DFT results

[PW91] HfTi3O8 in Cm: atomic volume = 12.8 Å3/atom